Calculated properties

| Crystal | Symmetry | System | Functional | Result |
|---|---|---|---|---|
| tetragonal Ti3Pd5 | P4/mmm, #123 | Ti-site Zr (next to 9 Pd and 5 Ti), 1 in 12 | DFT-r2SCAN | cell length a 3.293 Å; c lattice constant 11.47 Å; average distance from the dopant site to its 14 nearest neighbors 2.969 Å; ΔV_atom/V_atom 1.231 % |
| orthorhombic RbHg2F5 | Immm, #71 | Hg-site Ga, 1 in 10 | DFT-r2SCAN | cell length a 3.571 Å; lattice constant b 5.897 Å; c lattice constant 12.20 Å; average distance from the dopant site to its 7 nearest neighbors 2.178 Å; ΔV_atom/V_atom 0.267 % |
| tetragonal BaMg2AgGa | I4mm, #107 | - | DFT-r2SCAN | cell length a 4.757 Å; c lattice constant 11.61 Å |
| orthorhombic TaNb2Mo3 | Cmm2, #35 | - | DFT-r2SCAN | cell length a 3.205 Å; lattice constant b 4.613 Å; c lattice constant 13.56 Å |
| hexagonal Zr3In | P63/mmc, #194 | In-site Cd (site 2 of 2), 1 in 8 | DFT-r2SCAN | cell length a 6.303 Å; c lattice constant 10.37 Å; average distance from the dopant site to its 12 nearest neighbors 3.164 Å; ΔV_atom/V_atom -0.112 % |
| TiMoS2Te2 | P-6m2 | W substituting for Mo, 1 in 4 | rev-vdW-DF2 | cell length a 3.437 Å; c lattice constant 12.70 Å; average distance from the dopant site to its 6 nearest neighbors 2.722 Å; ΔV_atom/V_atom 0.131 % |
| orthorhombic MoW3Te8 | Imm2, #44 | - | r2SCAN+rVV10 | cell length a 3.546 Å; lattice constant b 28.45 Å; c lattice constant 6.142 Å |
| InSbSe2 | R-3m | - | DFT-PBEsol | cell length a 4.163 Å; c lattice constant 20.85 Å; D_calc 6.279 g/cm3; mean nearest-neighbour distance 2.937 Å; shortest interatomic distance 2.908 Å |